crystal & space group & case & theory & remark & result \\
\hline
CaGeCl₄ & #12 & - & r²SCAN-L & - & hole mass (harmonic mean over directions) 1.269 m_e \\
Zn₂NaCsP₂ & #99 & - & r²SCAN & - & hole mass (harmonic mean over directions) 0.493 m_e \\
CuNiSbS3 & P212121 & -1% biaxial strain in the (001) plane & GGA-PBEsol & doubtful: the gap is so narrow that the bands may be inverted & hole mass (harmonic mean over directions) 0.584 m_e \\
Ag2ZnSiS4 & Pc & at 3 GPa & GGA-PBEsol & - & hole mass (harmonic mean over directions) 0.738 m_e \\
AgNCO & #160 & in the NaNCO lattice & GGA-PBEsol & - & hole mass (harmonic mean over directions) 1.181 m_e \\
CaB2Se4 & I4/m & - & GGA-PBEsol & - & hole mass (harmonic mean over directions) 0.693 m_e; shear modulus (Hill average) 12.97 GPa; Young's modulus (Hill average) 34.02 GPa; elastic constant C11 55.68 GPa; elastic constant C12 18.91 GPa \\
Mg6SnO8 & Fm-3m & +1.5% biaxial strain in the (001) plane & LAK & doubtful & hole mass (harmonic mean over directions) 1.566 m_e \\
Al₄Ga₂P₃As₃ & #8 & - & GGA-PBEsol & - & hole mass (harmonic mean over directions) 0.233 m_e \\
Fr₂AsOF₅ & #107 & uniaxial strain ∥ [110]: -1.6% & LDA & - & hole mass (harmonic mean over directions) 1.989 m_e \\
HfSrBaS₄ & #63 & - & rev-vdW-DF2 & doubtful & hole mass (harmonic mean over directions) 0.758 m_e \\
gamma-TeO2 & P212121 & +1% uniaxial strain along [001] & SG4 & - & hole mass (harmonic mean over directions) 3.462 m_e; median energy of the optical transitions 5.989 eV; energy relative to the unstrained cell 0.065 meV/atom; uniaxial stress, positive in tension 0.359 GPa \\
NaLiTa2S4 & P-3m1 & - & GGA-PBEsol & - & hole mass (harmonic mean over directions) 0.616 m_e; shear modulus (Hill average) 59.99 GPa; Young's modulus (Hill average) 147.2 GPa; elastic constant C11 199.6 GPa; elastic constant C12 52.66 GPa \\